First-principles data

formula; space group; case; theory; remark; result; experiment
MoSeTe; P6₃mc, no. 186; two-dimensional crystal, 2 layers; HSE06@PBE; -; theoretical energy gap 1.23 eV; -
vacancy-ordered double perovskite Cs2TeCl6; Fm-3m; Bi substituting for Te, 1 in 4; r2SCAN; -; "cell parameter a 10.57 Å; average bond length at the dopant site (6 nearest neighbors) 2.640 Å; change in average atomic volume -0.206 %"; -
Ti₄AlCN₂; P3m1, no. 156; -; PBEsol; -; "cell parameter a 2.996 Å; c-axis length 23.23 Å"; -
In3GaSe3S; Pm; sheet, 1 layer; r2SCAN+rVV10; doubtful; VBM depth below vacuum 6.34 eV; -
ordered W₀.₅Mo₀.₅N; P3m1, no. 156; (11-20) slab, 7.0 Å film; PBE; -; DOS within ~0.2 eV of EF 0.557 states/eV per atom; -
In₃P₂As; P3m1, no. 156; (11-20) slab, 8.4 Å film; WC; -; EA 4.03 eV; -
Si₈C₇Ge; Pm, no. 6; -; LDA; -; DOS within ~0.4 eV of EF 0.071 states/eV per atom; -
ordered Hg₀.₂₅Zn₀.₇₅S; Pm, no. 6; substitutional As on the S site (As_S) (site 3 of 4), under +2% of biaxial strain in the (010) plane ({11-20} on the underlying hexagonal axes), 1 in 16; LDA; doubtful: it includes the strain energy of another functional's geometry; energy of substitution 2.51 eV; -
Sb₂AsS₂; C2/m, no. 12; (110) slab, 3.7 Å film; revPBE+D3(BJ); doubtful: it includes the strain energy of another functional's geometry; surface formation energy 0.77 J/m2; -
barium titanate; Amm2, no. 38; substitutional F on the O site (F_O) (next to 2 Ti), 1 in 18; SevenNet-l3i5+D3(BJ) (machine-learned potential); -; energy of substitution -0.68 eV; -
hcp platinum; P6₃/mmc, no. 194; (10-10) slab, 9.6 Å film; PBEsol; -; theoretical energy gap 0.00 eV; bulk Pt (phase not stated): band gap = 0 eV (a metal, no gap)
L10 AgAu; P4/mmm, no. 123; -; MACE-MPA-0 (machine-learned potential); -; mixing enthalpy (reference states: Au and Ag, both in space group Fm-3m) -56.11 meV atom⁻¹; -
α-cristobalite silica; -; (001) slab, 7.0 Å film; PBE+D3; -; EA 3.86 eV; SiO2 (amorphous): electron affinity = 0.9 eV (300 K, approximate)
SnGeSeTe; R3m, no. 160; -; PBEsol; -; frequency of the lowest Γ-point optical mode (negative values denote imaginary frequencies) 71.31 1/cm; -
Bi₂Sb₂Se₃Te₃; Cm, no. 8; (010) slab, 8.4 Å film; PBE+D3; -; EA 4.07 eV; -
ordered MgCl₀.₅Br₁.₅; P2/m, no. 10; two-dimensional crystal, 2 layers; PBE+D3(BJ); -; theoretical Eg^dir 4.767 eV; -
NbSnS3Se; P3m1; -; PBE+D3(BJ); -; "elastic tensor component C33 45.15 GPa; elastic tensor component C44 13.36 GPa"; -
GeBi₂Te₄; -; two-dimensional crystal; LDA; -; EA 4.45 eV; -
lautite (CuAsS); Pnma, no. 62; neutral interstitial As (Asᵢ), 24-atom cell, from the pure elements; r2SCAN+D3(BJ); doubtful: it includes the strain energy of another functional's geometry; E_f 2.19 eV; -
Mg2AlIn; P2/m; Si substituting for Al, 1 in 8; PET-MAD-S 1.6 (machine-learned potential); -; energy of substitution 0.44 eV; -
La2AuAgAl6; Cmm2; Cd substituting for Al (next to 1 Ag and 4 Al), 1 in 18; PBEsol; -; energy of substitution 0.57 eV; -
hexagonal lanthanum chloride; -; -; PBE; -; mean atomic volume 27.4 Å³/atom; -
cobalt aluminide; R-3m, no. 166; (10-10) slab, 5.4 Å film; revPBE; doubtful: it includes the strain energy of another functional's geometry; surface formation energy 1.78 J/m2; -
Ta₂NbAl₉; Fmmm, no. 69; substitutional W on the Ta site (W_Ta), 1 in 6; PBE; -; energy of substitution 0.75 eV; -
Al3Sn; I4/mmm; neutral Al vacancy (site 1 of 2), 32-atom cell; PBE; -; DOS within ~0.4 eV of EF 0.467 states/eV per atom; -
HfO2; P42/nmc; -; PBEsol; -; "cell parameter a 3.552 Å; c-axis length 5.131 Å"; -
Ba₂NaAgCu₂O₄; P-1, no. 2; neutral Ag-on-Ba antisite defect (Ag_Ba), 30-atom cell, from the pure elements; PBE; doubtful; E_f 5.33 eV; -
TiSiC₂; P6₃mc, no. 186; -; SevenNet-0 (machine-learned potential); -; "isotropic shear modulus μ (Hill approximation) 67.99 GPa; Young's modulus (Voigt–Reuss–Hill average) 182.5 GPa; elastic tensor component C11 319.2 GPa; elastic tensor component C12 161.3 GPa; elastic tensor component C13 143.4 GPa; elastic tensor component C33 228.7 GPa"; -
Janus SnSSe; P3m1, no. 156; two-dimensional crystal, 3 layers; PBE+D3(BJ); doubtful; EA 5.72 eV; -
GeSi2N4; P21/m; neutral Si vacancy (site 1 of 2), 28-atom cell, from the pure elements; PBEsol; doubtful: it includes the strain energy of another functional's geometry; E_f 11.73 eV; -
Al₃PN₂; Cmc2₁, no. 36; (110) slab, 10.1 Å film; PBE; -; EA 3.42 eV; -
ordered Sc₀.₈In₀.₂N; Immm, no. 71; -; PBEsol; -; directional harmonic mean hole mass ⟨1/mh*⟩⁻¹ 0.521 m_0; -